Calculated properties

[hybrid DFT (HSE06)] cubic In2O3, substitutional F impurity at the O site paired with a substitutional Zn impurity at the In site, charge +1, spin 1/2, on the In site with 6 O at a mean 2.19 Å, about C1 symmetry, nucleus: In with 6 O at 2.12 to 2.39 Å, 4.78 Å from the atom with the most spin: ¹¹⁵In nuclear quadrupole coupling constant = -113 MHz, asymmetry parameter η = 0.17, spin density integrated over the atom's Voronoi cell = -0.003 electrons, s-projected spin magnetization within the atom's PAW sphere = -0.006 electrons, site-projected net spin of p character (PAW sphere) = -0.004 electrons, atomic d spin population ρd (PAW sphere) = 0.005 electrons
[TASK on r2SCAN geometries] crystalline InGaZnO4 (R3m) at a substitutional Te doping level of 1.4×10²¹/cm³ (Ga-site fraction 11.1%), Ga/Zn layer-ordered crystal, periodic neutral dopants on Cs sites, pristine r2SCAN cell, no SOC (remark: not checked against measurements; another form is close in energy, and other methods may prefer it; one dopant per cell can't show mixed charge states): number of itinerant carriers in the host bands per dopant = 0.00
[r2SCAN molecular dynamics] hydroxylated monoclinic HfO2(001), with 7.6 bridging OH per nm², then modified (added HF: 5.7 per nm²), recoil ejection of HfF from the surface, kick along the outward normal to the group HfF as a whole, which has 5 Hf-O and 1 Hf-F bonds to the surface and whose Hf lies 1.93 Å below the highest atom, 1.06 nm² cell at 0 K, one trajectory after a recoil of 13.02 eV (remark: may be off, as the trajectory didn't conserve energy well): polar ejection angle θ of HfF2(OH)2(OH2) at the moment of escape = 31 degrees, lateral kinetic energy of HfF2(OH)2(OH2) as it clears the surface = 0.15 eV, rovibrational kinetic energy of HfF2(OH)2(OH2) as it clears the surface = 0.89 eV, E_kin of the slab at the instant the ejected HfF2(OH)2(OH2) clears the surface = 2.81 eV, Δr_max of the slab atoms as the ejected HfF2(OH)2(OH2) comes clear = 4.06 Å
[a mean-field microkinetic model on r2SCAN+rVV10//rev-vdW-DF2 (worse than guessing on published processes)] two-step (AB) thermal ALD of Ir on single-crystal Ir(111), A = Ir(CH2CHCH2)(CO)3, B = H2O, doses: 10 Pa for 2 s then 100 Pa for 10 s, with 5 s purges (remark: this model missed its lab check; the model has no sink for the precursor's carbon, so any that stays limits growth; no growth of Ir, with solid C favoured; that may be false, as this functional puts deposition too far uphill): net GPC (Ir, 100 °C) = 0.00 atoms/nm²
[HISS] rutile (TiO2), substitutional Re impurity at the Ti site, total spin moment of 0 μB in the +3 charge state and 1 μB in the +2 charge state (remark: depends on the cell's size; from an extrapolated curve; such barriers missed their lab check, and real ones can be far lower): height of the crossing point above the initial-state minimum in the configuration coordinate diagram, electron capture at q = +3 = 0.25 eV
[r2SCAN ΔSCF on r2SCAN+rVV10 geometries] Mo(110)-(2×1) with 0.5 ML of O in threefold hollow sites, O atom (bonded to S, and to Mo of the surface) of intact adsorbed MeSO3H, areal coverage of 0.89 per square nanometer (remark: not checked against measurements; at best metastable, as a reacted form is lower): core-level O 1s binding-energy shift (relative to O bonded to S in gaseous MeSO3H, 1.43 Å from its heavy neighbour, after adding the adsorbate-free surface's work function) = -1.13 eV, initial-state part of the O 1s shift (relative to O bonded to S in gaseous MeSO3H, 1.43 Å from its heavy neighbour, after adding the adsorbate-free surface's work function) = 1.46 eV, final-state (screening) part of the O 1s shift (relative to O bonded to S in gaseous MeSO3H, 1.43 Å from its heavy neighbour, after adding the adsorbate-free surface's work function) = -2.59 eV
[hybrid DFT (HSE06)] monoclinic ZrO2 (P2_1/c, No. 14), substitutional N impurity at the O site, 3-coordinate O site, mean O–Zr bond length 2.09 Å, spin-only moments 0 μB (charge +3) and 1 μB (charge +2), charge +3 in a higher-lying local minimum (remark: one charge is never the lowest (negative U); a lower electronic state was found; the host itself traps this carrier about as well): (2+/3+) level relative to the valence band maximum = 0.69 eV, (2+/3+) level's depth below the conduction band minimum = 4.60 eV
[PBEsol on rescaled r2SCAN geometries] TiSi2 (Fddd), free-standing 0.62 nm thick (010) film, with a the shortest axis and c the longest, 9 atomic layers, both faces Si-terminated and cut 0.72 Å above the next Ti layer, with 4.9 O atoms/nm² adsorbed in an ordered layer on the top face (remark: not checked against measurements): E_ads per O atom (vs. ½ O2, negative = exothermic, ZPE excluded) = -3.96 eV
[CCSD(T)//ωB97X-D3(BJ)] the gas-phase dissociative electron attachment e⁻ + Ag(dmae) → Ag + dmae⁻, dmae: 2-dimethylaminoethoxo (remark: not checked against measurements): reaction threshold energy from thermochemistry at 0 K = 0.52 eV
[HSE06 on r2SCAN geometries] glassy Ga2O3, Ga atom (with a share of the trapped electrons; neighbours O at 1.83, 1.92 and 1.96 Å; nearest metal Ga at 2.51 Å; 1.61 Å from the defect) at an O vacancy (charge 0; the missing O was bonded to 3 Ga; nearest metals Ga at 1.6 Å, Ga at 1.6 Å, Ga at 2.7 Å, Ga at 3.1 Å and Ga at 3.6 Å) (remark: such values missed their lab check; a learned potential made the glass): ⁷¹Ga C_Q = -29.2 MHz, electric field gradient asymmetry parameter = 0.42
[RPBE at r2SCAN's lattice] zinc blende GaAs, substitutional C impurity at the As site paired with a substitutional Si impurity at the Ga site, charge 0, C3v symmetry, local vibrational mode: the highest of 4, shared by the defect's C and Si: harmonic wavenumber for a supercell of 64 lattice sites with single-k-point sampling = 656 cm⁻¹
[RPBE//rev-vdW-DF2] H elimination from adsorbed cyclo[CH2CH2CH2CH2CH] to adsorbed cyclo[CH2CH2CH2CHCH] plus adsorbed H on the Al-terminated NiAl(100) surface (remark: not checked against measurements): reaction energy for separately adsorbed reactants and products = -0.27 eV
[r2SCAN+rVV10] a-SiO2 surface at a coverage of 4.1 OH/nm², band of the Si-O stretch of O bonded to Hf and Si (mixed with the Si-O stretch of OH bonded to Si; antisymmetric Hf-O stretch of O bonded to Hf and Si; the lower in wavenumber of 2 such; one mode per cell) at the reacting site after the step O-H* + O-HfBr3* → (O)2HfBr2* + HBr (earlier: HfBr4 binds at O-H and loses Br as HBr), 1.5 nm² surface cell (remark: not checked against measurements; one small patch, and a learned potential made the glass; the product may have lower forms): infrared band strength per cell for out-of-plane polarisation = 3.9 km/mol
[DFT (r2SCAN)] zinc blende GaN with Li on 8.33% of the cation sites and Ti on 16.7% of the cation sites, stress-free, one quasi-random Ga36Ti8Li4N48 cell (remark: not checked against measurements): a-axis lattice constant = 4.522 Å
[DFT (PBEsol)] Pt cluster with 6 atoms on Rh(111), energetically preferred 3D or upright adsorption geometry: shortest Pt-Pt distance in the cluster = 2.55 Å, shortest distance to a surface Rh atom = 2.51 Å, sum of the Bader charges of the cluster atoms = -0.69 e, total Hirshfeld spin moment of the cluster = 0.0 Bohr magnetons, cluster adhesion energy referenced to the unrelaxed gas-phase cluster in its supported shape (positive means bound) = 14.22 eV
[DFT (r2SCAN)] amorphous GaZnO_x (Ga/Zn = 5/1), Zn atom (bonded to 4 O and 1 H; to 6 O without the defect; 2.23 Å from the defect) at an O vacancy holding one H (charge -1; as H on metal; the missing O was bonded to 3 Ga and 1 Zn; nearest metals Ga at 1.6 Å, Ga at 1.7 Å, Ga at 2.3 Å, Zn at 2.6 Å and Ga at 3.4 Å) (remark: not checked against measurements; a learned potential made the glass; metals trap two of the electrons; without the cell's charged background, about 0.2 eV higher per unit of positive charge; with the core hole its sign may differ): ΔEB(Zn 1s, initial state) with respect to the pristine-film Zn average = 0.21 eV, Zn 1s binding energy shift without final-state effects, relative to the same atom in the absence of the defect = 0.22 eV
[HSE06-D3(BJ)//r2SCAN+rVV10] H-terminated Si(110) (one H per surface Si atom), etch step (*Si)(*SiH)2Si• + SF4(g) → (*Si)(*SiH)2SiF + SF3(g) (the dangling bond taking F from SF4), cell area 1.25 nm² (remark: not checked against measurements): reactant adsorption energy (negative if bound) = -0.31 eV
[DD-PBE0 on HSE06 geometries] α-Al2O3, substitutional Tc impurity at the Al site, charge -1, spin 1/2, about C3 symmetry, nucleus: Al with 6 O at 1.84 to 2.02 Å, 2.76 Å from the atom with the most spin, mean of 3 alike (remark: the isotropic part lacks core polarization): isotropic hyperfine parameter a for ²⁷Al = 1.05 MHz, ²⁷Al anisotropic hyperfine constant b (A∥ = a + 2b) = 0.69 MHz
[r2SCAN on r2SCAN+rVV10 geometries] a free-standing (0001) film of 6 cation layers cut from wurtzite (P63mc) AlN, 2×2 cell, with 1 × (NH2⁻ added on the positive face and H⁺ added on the negative face) per 33 Å² cell (remark: not checked against measurements; unsure, as the film's gap is nearly or fully closed in r2SCAN+rVV10; without spin, though a triplet is lower in r2SCAN+rVV10; includes the effect of the field from its faces' net charge; the bare film is only metastable; it may have no barrier to the lower form; only metastable): NH3 adsorption energy per pair of charges placed on the faces, relative to the clean slab (negative if exothermic) = -5.321 eV
[LAK on r2SCAN geometries] amorphous GaZnO_x (Ga/Zn = 1/2), Zn atom (bonded to 4 O; 3.07 Å from the defect) at an O vacancy holding one H (charge +1; as H on metal; the missing O was bonded to 1 Ga and 3 Zn; nearest metals Ga at 1.8 Å, Zn at 2.0 Å, Zn at 2.3 Å, Zn at 3.1 Å and Ga at 3.4 Å) (remark: such values missed their lab check; a learned potential made the glass; includes a lasting rearrangement of the glass): electric quadrupole interaction constant C_Q(⁶⁷Zn) = 12.0 MHz
[HSE06 on r2SCAN geometries] amorphous In-Ga-Zn-O (In:Ga:Zn = 2:3:1), O atom (bonded to 1 In and 2 Ga; 3.94 Å from the defect) at an O vacancy (charge 0; the missing O was bonded to 2 In, 1 Ga and 1 Zn; nearest metals Zn at 1.4 Å, In at 1.8 Å, In at 2.3 Å, Ga at 2.7 Å and Ga at 3.8 Å) (remark: such values missed their lab check; a learned potential made the glass): ¹⁷O quadrupolar coupling constant C_Q = 5.56 MHz
[HSE06 on r2SCAN+rVV10 geometries] polar orthorhombic (Pca21) HfO2 with La on 6.25% of the cation sites and compensating vacancies on 1.56% of the O sites, (111) film at +1% biaxial strain, one quasi-random Hf30La2O63 cell, lowest unconstrained path found for polarization reversal in 32 formula units: calculated energy gap (at the transition state) = 5.28 eV
[DFT (r2SCAN)] trigonal W2C (P-31m, No. 162), In dissolved, element-rich limits at μi = μi(pure element) or where a vacancy formation energy reaches zero, other compounds neglected (remark: this method missed its lab check; this route is in doubt): equilibrium activation energy Q for diffusion via W vacancies in the W-rich limit, measured from its lowest-energy site = 4.15 eV, equilibrium Ea for W-vacancy-assisted diffusion from the ground-state site, C-rich = 4.11 eV
[rev-vdW-DF2] Si0.5Ge0.5(100) with every dimer's Si capped by OH and its Ge by H, the OH groups on alternate sides of the row, band of the Si-O stretch of OH bonded to Si (mixed with the bend of OH bonded to Si; motion of the slab's own bonds; 2 modes per cell) at the reacting site after the step O-H* + SiMe3(NMe2) → O-SiMe3* + HNMe2, 1.2 nm² surface cell (remark: one random arrangement of the alloy; the product may have lower forms): harmonic vibrational frequency (intensity-weighted average) = 775 cm⁻¹
[optB86b-vdW on r2SCAN geometries] cubic Ta (Im-3m, No. 229), Pd dissolved (remark: the same calculation in r2SCAN missed its lab check): Q_int (equilibrium, from the most stable site) = 4.40 eV
[DFT (r2SCAN)] TiN (Fm-3m, No. 225), ordered alloy with O substituting for 1 of 8 N atoms, neutral Ti8N7O cell of symmetry Fm-3m: average cell edge a reduced to the host unit cell = 4.240 Å
[DFT (r2SCAN)] amorphous In-Ga-Zn-O (In:Ga:Zn = 5:1:3), Zn atom (neighbours O at 1.90, 1.97 and 1.99 Å; H at 1.66 Å; nearest metal Zn at 2.63 Å; 1.66 Å from the defect) at an O vacancy holding one H (charge +1; as H on metal; the missing O was bonded to 2 In and 2 Zn; nearest metals Zn at 1.8 Å, In at 2.2 Å, In at 2.2 Å, Zn at 2.9 Å and Zn at 3.5 Å) (remark: not checked against measurements; a learned potential made the glass; without the cell's charged background, about 0.2 eV higher per unit of positive charge; with the core hole its sign may differ): ΔEB(Zn 1s, initial state) with respect to the pristine-film Zn average = 0.77 eV, Zn 1s binding energy shift without final-state effects, relative to the same atom in the absence of the defect = 0.86 eV
[hybrid DFT (HSE06)] interstitial O near the interface of amorphous ZrO2 on amorphous Al2O3, 2.7 Å into the amorphous ZrO2 from interface 1, bonded to 1 Al + 1 O at charge +2, bonded to 3 Al at charge -2 (remark: one site in one model; the glass itself may hold the carrier; includes a wider rearrangement of the stack; the defect moves or rebonds away from this site; its depth differs with its charge; this method missed its lab check): (+2/+1) charge transition level above the a-ZrO2 VBM = 0.41 eV, separation between the amorphous ZrO2 conduction-band edge and the +2/+1 trap level, EC − Et = 4.66 eV, (+2/+1) charge transition level above the a-Al2O3 VBM = 0.45 eV, separation between the amorphous Al2O3 conduction-band edge and the +2/+1 trap level, EC − Et = 4.98 eV
[DD-r2SCAN] diamond-cubic Ge (Fd-3m), In on Ge's site next to a vacancy of Ge, net spin 1 μB at charge -2 and 0 μB at charge -3 (remark: it has rearranged away from the named sites; depends on the cell's size; such values missed their lab check): E(q = -2, Req of q = -3) − E(q = -2, Req of q = -2) = 0.02 eV, mean number of phonons emitted (Huang–Rhys factor) on relaxing in charge state -2 from the charge -3 geometry = 1.1, energy of the effective phonon mode at charge -2, 1D configuration coordinate for the -2/-3 transition = 18 meV, E(q = -3, Req of q = -2) − E(q = -3, Req of q = -3) = 0.02 eV, mean number of phonons emitted (Huang–Rhys factor) on relaxing in charge state -3 from the charge -2 geometry = 1.1, energy of the effective phonon mode at charge -3, 1D configuration coordinate for the -2/-3 transition = 19 meV
[LAK on r2SCAN geometries] Mg-doped InAlP2 (P-4m2, 1.4×10²¹ cm⁻³, 12.5% of Al sites substituted), long-range-ordered alloy, regularly spaced neutral dopants, constrained to the pristine r2SCAN cell, no SO coupling (remark: not checked against measurements): penetration of the Fermi level into the valence band = 0.240 eV, height of the conduction-band minimum (CBM) above the Fermi energy = 2.578 eV
[HSE06 ΔSCF on r2SCAN+rVV10 geometries] clean (10-10)-oriented GaN surface, surface Ga atom (bonded to 3 N, and to Cl of the adsorbate; 0.1 Å below the adsorbate-free surface's top heavy atom; Ga-N 1.82 to 1.94 Å, Ga-adsorbate Cl 2.31 Å; one of 2 alike) beside intact adsorbed Si2Cl6, areal coverage of 1.01 per square nanometer (remark: its lab check passed, but had no case like this; partly dissociated, with a bond stretched by over 18%; its calibration, in a metal, may not carry over; at best metastable, as a reacted form is lower): Ga 2p3/2 BE (vs. E_vac of the adsorbate-free surface, one-point calibration to experiment) = 1121.80 eV
[DFT (r2SCAN)] amorphous InZnO_x (In/Zn = 1/2), O atom (bonded to 1 In and 3 Zn; 3.14 Å from the defect) at an O vacancy (charge 0; the missing O was bonded to 4 Zn; nearest metals Zn at 1.6 Å, Zn at 1.7 Å, Zn at 1.8 Å, Zn at 2.4 Å and Zn at 3.4 Å) (remark: such values missed their lab check; a learned potential made the glass): ¹⁷O quadrupolar coupling constant C_Q = -1.54 MHz, electric field gradient asymmetry parameter = 0.76